DFT results

PBEsol run on Sr2CoPdN [P4/mmm, tetragonal] finished: density of states within about 0.4 eV of the Fermi level = 0.471 states/eV per atom
r2SCAN-L run on Heusler FeCo2Ge [Fm-3m], Mg substituting for Co, 6.25% Mg finished: density of states within about 0.4 eV of the Fermi level = 0.806 states/eV per atom, spin polarisation near the Fermi level = -59.53 %, net spin moment of the cell = 43.7 μB, largest spin moment on one atom = 2.933 μB
rSCAN run on ordered ZrW0.5Mo1.5 [R-3m, rhombohedral], neutral W-on-Mo antisite defect, 24-atom cell finished: density of states within about 0.4 eV of the Fermi level = 0.542 states/eV per atom
optB88-vdW run on TiNbRu2 [P4/mmm] finished: density of states within about 0.4 eV of the Fermi level = 0.832 states/eV per atom
HSE06 run on Hf9BiSi5 [Cmmm, orthorhombic], close pair finished: density of states within about 0.4 eV of the Fermi level = 0.446 states/eV per atom
HSE06 run on Sr2Pt3AgGe4 [C222, orthorhombic], Ge-site In (site 3 of 3), 1 in 12 finished: density of states within about 0.4 eV of the Fermi level = 0.351 states/eV per atom
r2SCAN run on Hf6Zr2Mn [P-62m, hexagonal] finished: density of states within about 0.4 eV of the Fermi level = 1.075 states/eV per atom
N12 run on Sc2MoGa5 [I4mm, tetragonal] finished: density of states within about 0.4 eV of the Fermi level = 0.450 states/eV per atom
r2SCAN+rVV10 run on Ni7Sn8 [P2/m, monoclinic], neutral native Sn interstitial, 30-atom cell finished: density of states within about 0.4 eV of the Fermi level = 0.347 states/eV per atom
r2SCAN run on EuCu2Ga2 [P4/nmm, tetragonal] finished: density of states within about 0.4 eV of the Fermi level = 1.521 states/eV per atom, spin polarisation near the Fermi level = 66.43 %, largest spin moment on one atom = 6.796 μB
r2SCAN+SOC run on Sr2PtPd3Ga4 [P-4m2, tetragonal] finished: density of states within about 0.4 eV of the Fermi level = 0.482 states/eV per atom
vdW-DF3-opt2 run on copper germanium sulfide [Cm, monoclinic], Ge-site Pd, 1 in 5 finished: density of states within about 0.4 eV of the Fermi level = 0.302 states/eV per atom
r2SCAN run on AuSn4Sb3 [Pmn21] finished: density of states within about 0.4 eV of the Fermi level = 0.154 states/eV per atom
HSE06 run on UFe4Al8 [C2/m, monoclinic], Al-site Ge (12-fold site), 1 in 16 finished: density of states within about 0.4 eV of the Fermi level = 0.346 states/eV per atom, spin polarisation near the Fermi level = -21.51 %, net spin moment of the cell = 20.37 μB, largest spin moment on one atom = 2.480 μB
HSE06 run on beta-zirconium monosilicide [Cmcm, orthorhombic], Zr-site Cd, 8.33% Cd finished: density of states within about 0.4 eV of the Fermi level = 0.309 states/eV per atom
LDA run on La5Pd2Au [I4/mcm, tetragonal] finished: density of states within about 0.4 eV of the Fermi level = 1.190 states/eV per atom
PBEsol run on LiVF4 [Cmmm, orthorhombic] finished: density of states within about 0.4 eV of the Fermi level = 0.500 states/eV per atom, spin polarisation near the Fermi level = 100 %, largest spin moment on one atom = 1.475 μB
r2SCAN run on La5GaSe4 [I4/m] finished: density of states within about 0.4 eV of the Fermi level = 0.453 states/eV per atom
vdW-DF-cx run on VPd14Ga [P4/mmm, tetragonal], neutral missing Pd atom (site 3 of 5), 32-atom cell finished: density of states within about 0.4 eV of the Fermi level = 1.181 states/eV per atom, spin polarisation near the Fermi level = 12.16 %, net spin moment of the cell = 1.651 μB, largest spin moment on one atom = 0.957 μB
HSE06 run on AgGa2Se4 [I-4, tetragonal], Ga-site Al (site 1 of 2), 1 in 10 (remark: doubtful: it relaxed to a cell whose proportions differ from the given one's by over 8%) finished: density of states within about 0.4 eV of the Fermi level = 0.498 states/eV per atom
r2SCAN+SOC run on Sc2ZnGa [P4/mmm, tetragonal], Ga-site Sn, 1 in 8 finished: density of states within about 0.4 eV of the Fermi level = 0.570 states/eV per atom
r2SCAN+SOC run on Ir2Rh9Pt [P4/mmm, tetragonal], neutral missing Rh atom (site 4 of 4), 48-atom cell finished: density of states within about 0.4 eV of the Fermi level = 1.242 states/eV per atom
HSE06 run on RhZnSb [F-43m, cubic], neutral missing Sb atom, 24-atom cell finished: density of states within about 0.4 eV of the Fermi level = 0.421 states/eV per atom
PBEsol run on TaFe2Pt [I-4m2, tetragonal], Fe-site Au (site 1 of 2), 1 in 18 finished: density of states within about 0.4 eV of the Fermi level = 0.845 states/eV per atom, spin polarisation near the Fermi level = -48.55 %, net spin moment of the cell = 30.42 μB, largest spin moment on one atom = 2.124 μB